{"compound": "As2STeSe", "space_group": "P2/m", "method": "r2SCAN+rVV10", "remark": "doubtful", "hole conductivity effective mass (directional harmonic mean) [m₀]": 0.378}